DFT results

hexagonal AlLa<sub>3</sub>S<sub>7</sub>V (P6<sub>3</sub>), neutral Al<sub>La</sub>, 24-atom supercell | r²SCAN (remark: not the ground state) | calculated maximum gap around the Fermi energy: 0.570 eV | calculated energy gap between occupied and unoccupied states: 0.570 eV
ZrMnGe (I4/mmm), (001) surface, 13.5 Å film | PBEsol+DMFT | maximum long-time d-shell magnetic moment in the paramagnetic phase: 2.905 μ_B | max. instantaneous d moment: 3.259 μ_B
orthorhombic AsCa<sub>2</sub>MgSb(100) (Cmc2<sub>1</sub>), t<sub>film</sub> = 6.6 Å | r²SCAN | ionization potential (IP): 3.93 eV
rhombohedral As<sub>3</sub>Se<sub>4</sub> (R-3m), isolated sheet, layer count 1 | r²SCAN+D3(BJ) | work function: 4.51 eV